First-principles data

[VASP (PBEsol with hybrid band edges)] (Li, S)-codoped ZnTe (10^18.85 and 10^20.7 cm⁻³, respectively) grown at 1000 °C and an anion share of 0.96: log₁₀ of the valence-band hole concentration in cm⁻³ = 18.68, log10 of the compensating charge density in cm⁻³ = 18.06, solute supersaturation Δμ = -0.0170 eV
[r²SCAN+rVV10] (101) LaAuSb₂ surface (space group P4/nmm): surface energy σ = 0.89 J/m²
[r2SCAN meta-GGA] USn2Bi (space group P4/mmm): mean atomic volume = 26.9 Å³ per atom
[r²SCAN (on a learned potential's structures, which DFT didn't relax again where its forces were small, with any size correction from that potential's own relaxations)] thortveitite-type In₂Ge₂O₇ (space group C2/m), ion: Cu, by: interstitial, directions: 1: migration energy of interstitial copper = 0.47 eV